baddeleyite-type HfO₂, silicon replacing hafnium, net spin moment: 0 μB for charge 0, 1 μB for charge -1, metastable defect configuration for charge 0; DD-r2SCAN (remark: such values missed their lab check); E_abs for electron photoemission to the conduction band from q = -1 (vertical) 3.71 eV